Simulation summary

Q: What does PET-OMat-S (machine-learned potential) give for BaMn2F6 in P-31m (remark: without LO-TO splitting)?
A: The highest zone-center phonon frequency is 393 cm⁻¹.

Q: What does r2SCAN meta-GGA give for Ti2SiGe3 in C2?
A: The calculated band gap is 0.00 eV.

Q: What does MS2 give for NbW8 in I4/mmm?
A: The density of states within about 0.2 eV of the Fermi level is 0.396 states/eV per atom.

Task: estimate the HSE06 hybrid DFT result for Lu2Zn3Si in Fmmm.
Answer: calculated band gap 0.00 eV

Q: What does SCAN give for MgAl2B6 in P6/mmm?
A: The formation energy is -0.13 eV per atom.

Task: estimate the r2SCAN meta-GGA result for Ga4AlSb2As3 in Imm2.
Answer: bulk modulus 64 GPa

Task: estimate the HSE06 hybrid DFT result for Hf2MnCo3 in P63/mmc (remark: not the ground state).
Answer: calculated band gap 0.00 eV

Task: estimate the r2SCAN meta-GGA result for PtNi7 in P-6m2 (+1.2% biaxial strain in the (0001) plane).
Answer: lattice constant a 5.078 Å, lattice constant c 4.099 Å, density 10.99 g/cm³, mean distance to the nearest neighbour 2.498 Å, shortest distance from Pt to its first shell of neighbours 2.539 Å and longest distance from Pt to its first shell of neighbours 2.544 Å

Task: estimate the MACE-MPA-0 (machine-learned potential) result for Sc4SnTe3 in Pm-3m (remark: without LO-TO splitting).
Answer: highest zone-center phonon frequency 195 cm⁻¹

Q: What does TASK give for Ba2CdSe2F2 in P-4m2 (+3.6% shear strain between [100] and [001])?
A: The calculated band gap is 3.28 eV.

Task: estimate the r²SCAN+rVV10 result for Ni2MoS2Se4 in P3m1.
Answer: density of states within about 0.2 eV of the Fermi level 0.438 states/eV per atom

Task: estimate the AM05 result for Cs2RuCl5Br in I4mm (+1.5% uniaxial strain along [100]).
Answer: net magnetic moment 0.22 μB per atom